When BaHNSr in R3m is calculated with DFT-r2SCAN, the volume per atom is 21.8 Å^3/atom.
We ran DFT-r2SCAN on Al2PAs in Pmc21 (at 6 GPa) (remark: without LO-TO splitting) and found that its highest phonon wavenumber at q = 0 (without LO–TO splitting) is 467 cm⁻¹.
When AuIn3P4 in I-42m is calculated with rev-vdW-DF2, the density of states within about 0.2 eV of the Fermi energy is 0.526 states/eV per atom.
When In4As2PSb in I-4 (+2% biaxial strain in the (001) plane) is calculated with DFT-PBEsol, the volume per atom is 29.4 Å^3/atom.